germanium dangling bond back-bonded to three germanium atoms near the interface of GeO2 with Ge(111), 0.9 Å into the Ge from interface 2, total charge 0, reaction: Ge• + H2 → Ge-H + H by HSE06 + transition-state theory with a kT/h prefactor (remark: one path at one site in one model; the released atom ends up bonded, not free; not checked against measurements) => base-10 logarithm of the zero-point-corrected forward rate in s⁻¹ at 125 °C -3.2, base-10 logarithm of the zero-point-corrected forward rate in s⁻¹ at 400 °C 3.6, zero-point-corrected log10 of the reverse reaction rate in s⁻¹ at 125 °C 5.4, zero-point-corrected log10 of the reverse reaction rate in s⁻¹ at 400 °C 8.7
Si dangling bond with two Si and one O back bonds near the Si(001)/HfO2 interface, 0.6 Å into the Si from interface 2, the lower (001) face of Si against HfO2, total charge 0, reaction: Si-H + HF → Si-F + H2 by r2SCAN+rVV10 + transition-state theory with a kT/h prefactor (remark: one path at one site in one model; not checked against measurements) => base-10 logarithm of the zero-point-corrected forward rate in s⁻¹ at 125 °C -0.4, base-10 logarithm of the zero-point-corrected forward rate in s⁻¹ at 400 °C 5.3, zero-point-corrected log10 of the reverse reaction rate in s⁻¹ at 125 °C -17.3, zero-point-corrected log10 of the reverse reaction rate in s⁻¹ at 400 °C -4.7
onefold-coordinated O atom bonded to a single Si near the interface of amorphous SiO2 on monolayer MoS2, 1.1 Å into the amorphous SiO2 from interface 2, total charge 0, reaction: O-H + H′2 → O-H′ + HH′ by HSE06+D3(BJ) + transition-state theory with a kT/h prefactor (remark: one path at one site in one model; this method missed its lab check) => base-10 logarithm of the zero-point-corrected forward rate in s⁻¹ at 125 °C -25.2, base-10 logarithm of the zero-point-corrected forward rate in s⁻¹ at 400 °C -9.4, zero-point-corrected log10 of the reverse reaction rate in s⁻¹ at 125 °C -25.1, zero-point-corrected log10 of the reverse reaction rate in s⁻¹ at 400 °C -9.3
a Ge dangling bond (backed by two Ge and one Si) near the interface of SiO2 on relaxed Si0.25Ge0.75(001), 0.5 Å into the Si0.25Ge0.75 from interface 2, total charge 0, reaction: Ge• + HCl → Ge-Cl + H by HSE06 + transition-state theory with a kT/h prefactor (remark: one path at one site in one model; a route with other bond changes is lower; not checked against measurements) => base-10 logarithm of the zero-point-corrected forward rate in s⁻¹ at 125 °C -1.3, base-10 logarithm of the zero-point-corrected forward rate in s⁻¹ at 400 °C 4.7
ordinary Si–N bond near the interface between the Si3N4 film and the polar surfaces of Al0.25Ga0.75N, 1.1 Å into the amorphous Si3N4 from interface 2, the N face, (000-1), of Al0.25Ga0.75N against Si3N4, total charge 0, reaction: Si-N + H2O → Si-OH + H-N by RPBE + transition-state theory with a kT/h prefactor (remark: one path at one site in one model; the bonds that change differ from those named; an end point may not be fully relaxed; may include a change elsewhere in the stack; more than one step, with one saddle converged; not checked against measurements) => base-10 logarithm of the zero-point-corrected forward rate in s⁻¹ at 125 °C -12.2, base-10 logarithm of the zero-point-corrected forward rate in s⁻¹ at 400 °C -1.7
O vacancy near the interface of SiO2 on Si0.5Ge0.5(001) at the in-plane lattice constant of Si, 5.7 Å into the amorphous SiO2 from interface 1, total charge +1, reaction: Si-H-Si → Si-Si + H on a nearby anion by HSE06 + transition-state theory with a kT/h prefactor (remark: one path at one site in one model; not checked against measurements) => base-10 logarithm of the zero-point-corrected forward rate in s⁻¹ at 125 °C -17.5, base-10 logarithm of the zero-point-corrected forward rate in s⁻¹ at 400 °C -4.8
near-interface Si-O bond (regular, non-defective) in SiO2 on polar-face 4H-SiC, structural model 3, 0.2 Å into the amorphous SiO2 from interface 1, the Si face, (0001), of 4H-SiC against SiO2, total charge 0, reaction: Si-O + H2O → Si-OH + H-O by r2SCAN+rVV10 + transition-state theory with a kT/h prefactor (remark: one path at one site in one model; a route with other bond changes is lower; HSE06 and r2SCAN have different tops; r2SCAN's zero-point terms may not suit the hybrids; not checked against measurements) => base-10 logarithm of the zero-point-corrected forward rate in s⁻¹ at 125 °C -9.3, base-10 logarithm of the zero-point-corrected forward rate in s⁻¹ at 400 °C 0.0, zero-point-corrected log10 of the reverse reaction rate in s⁻¹ at 125 °C -11.6, zero-point-corrected log10 of the reverse reaction rate in s⁻¹ at 400 °C -1.3
ordinary oxygen site in the vicinity of the interface of amorphous HfO2 on amorphous InGaZnO4, 5.6 Å into the amorphous HfO2 from interface 2, total charge +1, reaction: O-H → H on another O, sought towards the channel's middle by HSE06 + transition-state theory with a kT/h prefactor (remark: one path at one site in one model; not checked against measurements) => base-10 logarithm of the zero-point-corrected forward rate in s⁻¹ at 125 °C 0.0, base-10 logarithm of the zero-point-corrected forward rate in s⁻¹ at 400 °C 5.5, zero-point-corrected log10 of the reverse reaction rate in s⁻¹ at 125 °C -5.4, zero-point-corrected log10 of the reverse reaction rate in s⁻¹ at 400 °C 2.3
near-interface As dangling bond with two As-Ga back bonds in Al2O3/As-terminated GaAs(001), 0.7 Å into the GaAs from interface 1, the upper As-terminated (001) face of GaAs against Al2O3, total charge 0, reaction: As-H → bare As + H on a nearby anion by RPBE + transition-state theory with a kT/h prefactor (remark: one path at one site in one model; not checked against measurements) => base-10 logarithm of the zero-point-corrected forward rate in s⁻¹ at 125 °C -5.3, base-10 logarithm of the zero-point-corrected forward rate in s⁻¹ at 400 °C 2.4
a regular O atom near the interface of SiO2 on Si0.75Ge0.25(001) strained to Si, 0.5 Å into the amorphous SiO2 from interface 1, total charge +1, reaction: H in a bond of the channel → H on the interface's O by HSE06 + transition-state theory with a kT/h prefactor (remark: one path at one site in one model; the reactants have a lower arrangement; not checked against measurements) => base-10 logarithm of the zero-point-corrected forward rate in s⁻¹ at 125 °C -4.3, base-10 logarithm of the zero-point-corrected forward rate in s⁻¹ at 400 °C 3.0
Si•(Si₂Ge) dangling bond near the HfO2/SiO2/Si0.75Ge0.25(001) interface with the Si0.75Ge0.25 held to the Si in-plane lattice, 0.4 Å into the Si0.75Ge0.25 from interface 1, the upper (001) face of Si0.75Ge0.25 against SiO2, total charge 0, reaction: Si• + HCl → Si-Cl + H by LC-ωPBE + transition-state theory with a kT/h prefactor (remark: one path at one site in one model; the released atom ends up bonded, not free; an end point may not be fully relaxed; not checked against measurements) => base-10 logarithm of the zero-point-corrected forward rate in s⁻¹ at 125 °C -6.8, base-10 logarithm of the zero-point-corrected forward rate in s⁻¹ at 400 °C 1.5
V_O close to an interface of Si(001)/SiO2/La-doped HfO2, 4.8 Å into the amorphous HfO2 from interface 2, the first interface of SiO2 with HfO2, total charge 0, reaction: the O vacancy + H2 → 2 H on its cations by r2SCAN + transition-state theory with a kT/h prefactor (remark: one path at one site in one model; the reactants have a lower arrangement; not checked against measurements) => base-10 logarithm of the zero-point-corrected forward rate in s⁻¹ at 125 °C 10.7, base-10 logarithm of the zero-point-corrected forward rate in s⁻¹ at 400 °C 11.9
ordinary Si–O bond in the vicinity of the interface of amorphous Al2O3 on amorphous SiO2, 0.4 Å into the amorphous Al2O3 from interface 1, total charge 0, reaction: among the atoms of Si-O + a free H atom, a step that breaks Al-O, Al-O and Al-O and forms Al-O and O-H by r2SCAN+rVV10 + transition-state theory with a kT/h prefactor (remark: one path at one site in one model; a more direct path may be much lower; not checked against measurements) => base-10 logarithm of the zero-point-corrected forward rate in s⁻¹ at 125 °C -8.7, base-10 logarithm of the zero-point-corrected forward rate in s⁻¹ at 400 °C 0.3, zero-point-corrected log10 of the reverse reaction rate in s⁻¹ at 125 °C 10.1, zero-point-corrected log10 of the reverse reaction rate in s⁻¹ at 400 °C 11.5
Si dangling bond back-bonded to three O atoms near the Si(001)/SiO2 interface, model 3, 3.6 Å into the amorphous SiO2 from interface 2, total charge 0, reaction: Si-H + NH3 → Si-NH2 + H2 by HISS + transition-state theory with a kT/h prefactor (remark: one path at one site in one model; an end point may not be fully relaxed; the reactants have a lower arrangement; not checked against measurements) => base-10 logarithm of the zero-point-corrected forward rate in s⁻¹ at 125 °C -4.7, base-10 logarithm of the zero-point-corrected forward rate in s⁻¹ at 400 °C 2.7
a Ga dangling bond (backed by three N) near the interface of SiO2 on the polar faces of GaN, 0.7 Å into the GaN from interface 1, the Ga face, (0001), of GaN against SiO2, total charge 0, reaction: Ga-Cl + H2O → Ga-OH + HCl by HSE06 + transition-state theory with a kT/h prefactor (remark: one path at one site in one model; not checked against measurements) => base-10 logarithm of the zero-point-corrected forward rate in s⁻¹ at 125 °C -11.9, base-10 logarithm of the zero-point-corrected forward rate in s⁻¹ at 400 °C -1.5, zero-point-corrected log10 of the reverse reaction rate in s⁻¹ at 125 °C 8.6, zero-point-corrected log10 of the reverse reaction rate in s⁻¹ at 400 °C 10.6
unsaturated As bond with As, Ga and In back-bonds, one each, near the interface of Al2O3 on As-terminated In0.5Ga0.5As(001), 1.4 Å into the In0.5Ga0.5As from interface 2, the lower As-terminated (001) face of In0.5Ga0.5As against Al2O3, total charge 0, reaction: among the atoms of As-H + HF, a step that breaks As-H, As-H and Al-F and forms As-F and H-H by r2SCAN + transition-state theory with a kT/h prefactor (remark: one path at one site in one model; a more direct path may be much lower; more than one step, with one saddle converged; not checked against measurements) => base-10 logarithm of the zero-point-corrected forward rate in s⁻¹ at 125 °C -14.1, base-10 logarithm of the zero-point-corrected forward rate in s⁻¹ at 400 °C -2.8
an O vacancy near the interface of amorphous Hf0.5Zr0.5O2 on amorphous SiO2, 1.9 Å into the amorphous SiO2 from interface 1, total charge 0, reaction: Si-Si + H2 → Si-H + H-Si by RPBE + transition-state theory with a kT/h prefactor (remark: one path at one site in one model; may include a change elsewhere in the stack; not checked against measurements) => base-10 logarithm of the zero-point-corrected forward rate in s⁻¹ at 125 °C -20.2, base-10 logarithm of the zero-point-corrected forward rate in s⁻¹ at 400 °C -6.4, zero-point-corrected log10 of the reverse reaction rate in s⁻¹ at 125 °C -8.2, zero-point-corrected log10 of the reverse reaction rate in s⁻¹ at 400 °C 0.7
O vacancy near the interface of a SiO2 layer on the polar faces of Al0.25Ga0.75N, 1.1 Å into the amorphous SiO2 from interface 2, the N face, (000-1), of Al0.25Ga0.75N against SiO2, total charge 0, reaction: Si-Si + a free H atom → Si• + H-Si, or a bridge of H by LC-ωPBE + transition-state theory with a kT/h prefactor (remark: one path at one site in one model; not checked against measurements) => base-10 logarithm of the zero-point-corrected forward rate in s⁻¹ at 125 °C -0.3, base-10 logarithm of the zero-point-corrected forward rate in s⁻¹ at 400 °C 5.3, zero-point-corrected log10 of the reverse reaction rate in s⁻¹ at 125 °C -11.0, zero-point-corrected log10 of the reverse reaction rate in s⁻¹ at 400 °C -1.0
oxygen vacancy near the a-La2O3/a-SiO2 interface, 0.8 Å into the amorphous La2O3 from interface 2, total charge +1, reaction: H in the O vacancy → the vacancy + H on a nearby anion by r2SCAN + transition-state theory with a kT/h prefactor (remark: one path at one site in one model; not checked against measurements) => base-10 logarithm of the zero-point-corrected forward rate in s⁻¹ at 125 °C -4.4, base-10 logarithm of the zero-point-corrected forward rate in s⁻¹ at 400 °C 2.9, zero-point-corrected log10 of the reverse reaction rate in s⁻¹ at 125 °C 9.8, zero-point-corrected log10 of the reverse reaction rate in s⁻¹ at 400 °C 11.3
Ga dangling bond back-bonded to three N atoms near the Al2SiO5/GaN(0001) interface, 0.9 Å into the GaN from interface 1, the Ga face, (0001), of GaN against Al2SiO5, total charge 0, reaction: Ga-H → bare Ga + H on a nearby anion by HISS + transition-state theory with a kT/h prefactor (remark: one path at one site in one model; not checked against measurements) => base-10 logarithm of the zero-point-corrected forward rate in s⁻¹ at 125 °C -15.8, base-10 logarithm of the zero-point-corrected forward rate in s⁻¹ at 400 °C -3.9
O vacancy near the interface of monoclinic HfO2(001) on amorphous SiO2, 0.8 Å into the monoclinic HfO2 from interface 2, total charge +2, reaction: H in the O vacancy + H on a nearby anion → the vacancy + H2 by r2SCAN + transition-state theory with a kT/h prefactor (remark: one path at one site in one model; not checked against measurements) => base-10 logarithm of the zero-point-corrected forward rate in s⁻¹ at 125 °C -0.1, base-10 logarithm of the zero-point-corrected forward rate in s⁻¹ at 400 °C 5.5
a regular Ga-O bond near the interface of amorphous SiO2 on β-Ga2O3(-201), 0.0 Å into the β-Ga2O3 from interface 1, total charge 0, reaction: Ga-O + HF → Ga-F + H-O by r2SCAN + transition-state theory with a kT/h prefactor (remark: one path at one site in one model; a route with other bond changes is lower; may include a change elsewhere in the stack; not checked against measurements) => base-10 logarithm of the zero-point-corrected forward rate in s⁻¹ at 125 °C -0.1, base-10 logarithm of the zero-point-corrected forward rate in s⁻¹ at 400 °C 5.4, zero-point-corrected log10 of the reverse reaction rate in s⁻¹ at 125 °C 1.4, zero-point-corrected log10 of the reverse reaction rate in s⁻¹ at 400 °C 6.4
oxygen vacancy near the a-La2O3/a-HfO2 interface, 2.3 Å into the amorphous La2O3 from interface 1, total charge +1, reaction: H in the O vacancy → the vacancy + H on a nearby anion by r2SCAN + transition-state theory with a kT/h prefactor (remark: one path at one site in one model; not checked against measurements) => base-10 logarithm of the zero-point-corrected forward rate in s⁻¹ at 125 °C -13.0, base-10 logarithm of the zero-point-corrected forward rate in s⁻¹ at 400 °C -2.2
host oxygen atom close to the Si4O5N2/Si(001) interface, 0.5 Å into the amorphous Si4O5N2 from interface 2, total charge +1, reaction: H in a bond of the channel → H on the interface's O by r2SCAN + transition-state theory with a kT/h prefactor (remark: one path at one site in one model; not checked against measurements) => base-10 logarithm of the zero-point-corrected forward rate in s⁻¹ at 125 °C -5.1, base-10 logarithm of the zero-point-corrected forward rate in s⁻¹ at 400 °C 2.5, zero-point-corrected log10 of the reverse reaction rate in s⁻¹ at 125 °C 3.3, zero-point-corrected log10 of the reverse reaction rate in s⁻¹ at 400 °C 7.4
O-Al2 dangling bond near the amorphous-Al2O3/monolayer-MoS2 heterointerface, 2.1 Å into the amorphous Al2O3 from interface 2, total charge 0, reaction: O-H → bare O + H on a nearby anion by r2SCAN+rVV10 + transition-state theory with a kT/h prefactor (remark: one path at one site in one model; not checked against measurements) => base-10 logarithm of the zero-point-corrected forward rate in s⁻¹ at 125 °C -3.4, base-10 logarithm of the zero-point-corrected forward rate in s⁻¹ at 400 °C 3.5, zero-point-corrected log10 of the reverse reaction rate in s⁻¹ at 125 °C 8.9, zero-point-corrected log10 of the reverse reaction rate in s⁻¹ at 400 °C 10.8
regular Hf-O bond near the interface of HfO2-covered GaN(0001), 1.4 Å into the amorphous HfO2 from interface 1, the Ga face, (0001), of GaN against HfO2, total charge 0, reaction: among the atoms of Hf-O + H2, a step that breaks H-H and forms O-H, Hf-H and Hf-H by r2SCAN+rVV10 + transition-state theory with a kT/h prefactor (remark: one path at one site in one model; a more direct path may be much lower; not checked against measurements) => base-10 logarithm of the zero-point-corrected forward rate in s⁻¹ at 125 °C 1.8, base-10 logarithm of the zero-point-corrected forward rate in s⁻¹ at 400 °C 6.6, zero-point-corrected log10 of the reverse reaction rate in s⁻¹ at 125 °C 1.8, zero-point-corrected log10 of the reverse reaction rate in s⁻¹ at 400 °C 6.6
a C dangling bond (backed by three C) near the interface of SiO2 on diamond(111), 0.7 Å into the diamond from interface 2, total charge 0, reaction: C• + H2 → C-H + H by r2SCAN+rVV10 + transition-state theory with a kT/h prefactor (remark: one path at one site in one model; not checked against measurements) => base-10 logarithm of the zero-point-corrected forward rate in s⁻¹ at 125 °C 8.0, base-10 logarithm of the zero-point-corrected forward rate in s⁻¹ at 400 °C 10.2, zero-point-corrected log10 of the reverse reaction rate in s⁻¹ at 125 °C 8.2, zero-point-corrected log10 of the reverse reaction rate in s⁻¹ at 400 °C 10.4
non-defective Zn–O bond near the interface of amorphous Al2O3 on the ZnO(11-20) surface, 0.1 Å into the ZnO from interface 1, total charge 0, reaction: Zn-O + H2 → Zn-H + H-O by HISS + transition-state theory with a kT/h prefactor (remark: one path at one site in one model; the reactants have a lower arrangement; not checked against measurements) => base-10 logarithm of the zero-point-corrected forward rate in s⁻¹ at 125 °C 10.6, base-10 logarithm of the zero-point-corrected forward rate in s⁻¹ at 400 °C 11.7
a regular Hf-O bond near the interface of orthorhombic Hf0.5Zr0.5O2(100) on amorphous Al2O3, 0.0 Å into the amorphous Al2O3 from interface 1, total charge 0, reaction: among the atoms of Hf-O + H2, a step that breaks Hf-O and H-H and forms Zr-H, Al-H and O-H by HSE06 + transition-state theory with a kT/h prefactor (remark: one path at one site in one model; a more direct path may be much lower; more than one step, with one saddle converged; not checked against measurements) => base-10 logarithm of the zero-point-corrected forward rate in s⁻¹ at 125 °C -12.2, base-10 logarithm of the zero-point-corrected forward rate in s⁻¹ at 400 °C -1.7, zero-point-corrected log10 of the reverse reaction rate in s⁻¹ at 125 °C -3.8, zero-point-corrected log10 of the reverse reaction rate in s⁻¹ at 400 °C 3.3
germanium dangling bond back-bonded to three germanium atoms near the interface of SiO2 with Ge(001), 1.1 Å into the Ge from interface 2, total charge +1, reaction: Ge-H → bare Ge + H in a nearby bond by HSE06 + transition-state theory with a kT/h prefactor (remark: one path at one site in one model; a carrier stays in the bands, so the reacting atoms have another charge; not checked against measurements) => base-10 logarithm of the zero-point-corrected forward rate in s⁻¹ at 125 °C -11.1, base-10 logarithm of the zero-point-corrected forward rate in s⁻¹ at 400 °C -1.1